Simulation summary

formula & system & theory & remark & pre-reaction co-adsorption energy of both molecules, negative for binding [eV] & ΔE$_{rxn}$ from the separated reactants to the separated products [eV] & E$_{rxn}$ with the gaseous product still adsorbed, relative to the separated reactants [eV] & combined desorption energy of both gas-phase products [eV] \\
\hline
hydroxylated α-cristobalite SiO$_2$(101) with 4.9 single silanols per nm² & reaction O-SiH2(NEt2)* + H2O + H2O → O-SiH2(OH)* + HNEt2 + H2O (co-reactant's ligand exchange; following O-H* + SiH2(NEt2)2 → O-SiH2(NEt2)* + HNEt2; the grafted Si is bonded to one O of the surface), cell cross-section 1.63 nm² parallel to the surface & ωB97M-V//r²SCAN+rVV10 with a CCSD(T) cluster correction & not checked against measurements & -1.02 & -0.39 & -1.11 & 0.72 \\